Simulation summary

Within HSE06, neutral hydrogen at an interstitial site (H_{i}) in SrCa3Zn8 in No. 156 (36-atom cell, from the pure elements) (remark: doubtful: it includes the strain energy of another functional's geometry) is found to have a ΔEf of 0.00 eV.
Neutral gallium on the scandium site (GaSc) (17-fold site) in Sc3Cu6Ga5 in No. 12 (28-atom cell) was studied in r²SCAN, where its near-Fermi-level density of states (DOS, window half-width ≈ 0.4 eV) equals 0.430 states/eV per atom.
Neutral oxygen at an interstitial site (O_{i}) in Ba2Au3Si in No. 25 (24-atom cell, from the pure elements) was studied in LDA (remark: doubtful: it includes the strain energy of another functional's geometry), where its ΔEf equals -4.64 eV.
Y4RuNi3 (110) in No. 123 (11.8 Å film) was studied in PBEsol, where its near-Fermi-level density of states (DOS, window half-width ≈ 0.2 eV) equals 0.714 states/eV per atom.
Within r²SCAN, a rhodium dopant on a platinum site (RhPt) in L12 PtCu3 (1 in 8) is found to have a near-Fermi-level density of states (DOS, window half-width ≈ 0.4 eV) of 0.531 states/eV per atom.
Ir substituting for Bi (site 2 of 2) in rhombohedral BaBiO3 in R-3 (1 in 8) was studied in HSE06 (remark: doubtful: the cell isn't fully relaxed), where its theoretical largest Eg near the Fermi energy equals 0.611 eV, its theoretical electronic gap between occupied and empty levels equals 0.611 eV, its cell spin magnetic moment equals 2 μ_B and its highest spin moment of any atom equals 1.094 μ_B.
Within rVV10, a free-standing 2D crystal of NbMo2Se4Te2 in No. 8 (1 layer) is found to have a heat of formation of -0.39 eV atom⁻¹.
Within r2SCAN+rVV10, a free-standing 2D crystal of SnInS2Br in No. 11 (2 layers) is found to have a mean nearest-neighbor separation of 2.507 Å, a vertical distance between the top and bottom atoms of 12.83 Å and a mean interlayer distance of 6.486 Å.
Mn2Rh2CoIrSi2 in No. 115 was studied in r²SCAN, where its ρ equals 10.15 g cm⁻³, its mean nearest-neighbor separation equals 2.528 Å, its mean Co–neighbor distance (8 nearest neighbors) equals 2.520 Å and its mean Ir–neighbor distance (8 nearest neighbors) equals 2.578 Å.
Within r²SCAN, neutral gallium on the scandium site (GaSc) in LaScNi2Ga2 in No. 164 (24-atom cell, from the pure elements) is found to have a ΔEf of 0.98 eV.
A neutral bromine vacancy (VBr) in BaH2O7Br2 in No. 15 (24-atom cell) was studied in PBE0, where its theoretical largest Eg near the Fermi energy equals 4.189 eV, its theoretical electronic gap between occupied and empty levels equals 4.189 eV, its cell spin magnetic moment equals 1 μ_B and its highest spin moment of any atom equals 0.344 μ_B.
A neutral Pt vacancy (site 3 of 4) in Ca2Pt7CuP3 in I-4m2 (26-atom cell, from the pure elements) was studied in PBEsol, where its ΔEf equals 1.47 eV.